{"compound": "Ti2S2SeTe", "space_group": "P3m1", "method": "rVV10", "elastic constant C33 [GPa]": 48.60, "elastic constant C44 [GPa]": 12.32, "Poisson's ratio (Hill average)": 0.255}
{"compound": "rhombohedral Nb3Ta2Mo2", "space_group": "#166", "method": "PBEsol", "elastic constant C33 [GPa]": 315.1, "elastic constant C44 [GPa]": 77.18, "Poisson's ratio (Hill average)": 0.383, "longitudinal speed of sound in a polycrystal [km/s]": 4.958, "transverse speed of sound in a polycrystal [km/s]": 2.158, "elastic Debye temperature [K]": 283.2}
{"compound": "rhombohedral Sc2N", "space_group": "#166", "method": "HSE06+D3(BJ)", "elastic constant C33 [GPa]": 247.8, "elastic constant C44 [GPa]": 27.10, "Poisson's ratio (Hill average)": 0.301, "longitudinal speed of sound in a polycrystal [km/s]": 7.164, "transverse speed of sound in a polycrystal [km/s]": 3.819, "elastic Debye temperature [K]": 512.3}
{"compound": "rhombohedral Ba2Zn3", "space_group": "#166", "method": "PBEsol", "elastic constant C33 [GPa]": 25.09, "elastic constant C44 [GPa]": 8.14, "Drude plasma energy (mean over directions) [eV]": 3.087, "Drude plasma energy (in the basal plane) [eV]": 3.265, "Drude plasma energy (along c) [eV]": 2.694, "resistivity times mean free path, ρλ (mean over directions) [10⁻¹⁶ Ω m²]": 19.94}
{"compound": "Cs4ZnAs2", "space_group": "R-3m", "method": "LDA", "elastic constant C33 [GPa]": 35.95, "elastic constant C44 [GPa]": 4.25, "Poisson's ratio (Hill average)": 0.331, "longitudinal speed of sound in a polycrystal [km/s]": 2.434, "transverse speed of sound in a polycrystal [km/s]": 1.224, "elastic Debye temperature [K]": 118.3}
{"compound": "tetragonal Co3ZnAl2", "space_group": "#123", "method": "HSE12", "elastic constant C33 [GPa]": 327.7, "elastic constant C44 [GPa]": 156.5, "Poisson's ratio (Hill average)": 0.215, "longitudinal speed of sound in a polycrystal [km/s]": 7.153, "transverse speed of sound in a polycrystal [km/s]": 4.309, "elastic Debye temperature [K]": 634.8}
{"compound": "tetragonal TaWN", "space_group": "#129", "method": "PBEsol", "elastic constant C33 [GPa]": 579.5, "elastic constant C44 [GPa]": 157.2, "Drude plasma energy (mean over directions) [eV]": 5.557, "Drude plasma energy (in the basal plane) [eV]": 6.577, "Drude plasma energy (along c) [eV]": 2.474, "resistivity times mean free path, ρλ (mean over directions) [10⁻¹⁶ Ω m²]": 13.06}
{"compound": "hexagonal Sc4SnC2Sb", "space_group": "#187", "method": "PBEsol", "elastic constant C33 [GPa]": 200.1, "elastic constant C44 [GPa]": 60.86, "Poisson's ratio (Hill average)": 0.229, "longitudinal speed of sound in a polycrystal [km/s]": 6.094, "transverse speed of sound in a polycrystal [km/s]": 3.615, "elastic Debye temperature [K]": 458.0}